sodium yttrium mercury fluoride (Na2YHgF8) (space group P-1) was studied in r2SCAN, where its largest spin moment within a sphere equals 0.32 μB.

intermetallic UNi2Sn (space group Fm-3m) was studied in r2SCAN, where its bulk modulus equals 134 GPa.

zirconium indium nitride (Zr4InN) (space group P2/m) was studied in r2SCAN, where its absorption of a small sphere in water (400 to 700 nm) equals 15 μm²/μm³ and its absorption of a small sphere in water (700 to 1350 nm) equals 5.2 μm²/μm³.

EuCrO4(OH) (space group P21/c) was studied in r2SCAN, where its energy above hull equals 0.0 meV/atom, its cohesive energy equals 4.96 eV/atom and its density equals 4.74 g/cm³.

Within r2SCAN, zirconium tantalum nitride (ZrTaN) (space group P4/nmm) is found to have a states at the Fermi level per eV per atom of its element (Zr 4d) of 0.55, a states at the Fermi level per eV per atom of its element (Ta 5d) of 0.68 and a states at the Fermi level per eV per atom of its element (N 2p) of 0.11.

potassium praseodymium sulfide (KPrS2) (space group R-3m) was studied in r2SCAN+rVV10, where its electrons per atom (filled shells, K 3p) equals 6.0, its band centre from the valence band top (filled shells, K 3p) equals -12.53 eV, its electrons per atom (filled shells, Pr 5d) equals 1.8, its electrons per atom (filled shells, S 3p) equals 4.9 and its band centre from the valence band top (filled shells, S 3p) equals -1.19 eV.

Mo12PtSi3 (space group Pmmm) was studied in r2SCAN, where its states at the Fermi level equals 0.45 per eV per atom.

V5MoCr4 (space group P4/mmm) was studied in r2SCAN, where its formation energy equals 0.0 eV/atom.

Within r2SCAN+rVV10, CuZn2SbSe4 (space group I-42m) (remark: elastically unstable) is found to have a density of 5.34 g/cm³.

Within r2SCAN+U+rVV10, TiICl2 (space group Amm2) is found to have a volume of 30 Å³/atom.

intermetallic Ba4Bi3 (space group I-43d) was studied in r2SCAN+rVV10 (remark: metallic, and in good metals electrons carry most of the heat), where its electronic thermal conductivity by Wiedemann Franz at 300 K (r2SCAN) equals 3.6 W/(m K), its bulk over shear modulus equals 2.02, its longitudinal sound speed equals 2.67 km/s, its transverse sound speed equals 1.46 km/s, its mean sound speed equals 1.62 km/s, its Debye temperature equals 139 K and its minimum lattice thermal conductivity equals 0.26 W/(m K).

intermetallic Sc6FeIn2 (space group P-62m) was studied in r2SCAN, where its mean field temperature equals 674 K, its Curie Weiss temperature equals 674 K and its magnon bandwidth equals 239 meV.